DFT results

When a substitutional Sb impurity at the Te site (next to 4 Zn) in Zn2HgS2Te [P3m1] (on 1 of 8 sublattice sites) is calculated with PBEsol, the substitutional energy is 1.16 eV. We ran r2SCAN on a substitutional Zn impurity at the In site (site 1 of 6) in In6Ag4Au5 [Cm] (on 1 of 18 sublattice sites) and found that its substitutional energy is 0.58 eV.